Simulation summary

Crystal  Space group  Method  Mean atomic volume [Å3/atom]
SnGaPt6  #225  DFT-PBEsol  15